Calculated properties

## hydroxylated wurtzite ZnO(0001), with 5.6 bridging OH per nm², surface Zn atom (bonded to 3 O, and to O of the adsorbate; 1.2 Å below the adsorbate-free surface's top heavy atom) beside the adsorbed product of the step O-H* + Ti(OiPr)4 → O-Ti(OiPr)3* + iPrOH, coverage 0.92 per nm²
r²SCAN ΔSCF on r²SCAN+rVV10 geometries results
remark: its lab check passed, but had no case like this; the slab has an unscreened polarization field; the slab's own field lowers the top's lines by roughly 0.2 eV against the substrate's; the product may have lower forms
ΔBE(Zn 2p3/2) vs. the substrate peak: 0.23 eV
Zn 2p3/2 core-level shift excluding final-state screening, relative to the same line of the substrate: 0.11 eV